Rb2TeBr4I2 (#87) by r²SCAN => CBM effective mass 0.54 m_0
MgTiZn2 (#225), (110) slab, 11.1 Å thick by HSE12 => theoretical energy band gap 0.0 eV
Nb2Si (I4/mcm), (100) surface, 12.3 Å film by r²SCAN => surface formation energy 3.1 J/m^2
FePt2 (#139), (001) slab, 17.0 Å thick by r²SCAN => total magnetic moment per atom 1.3 μB/atom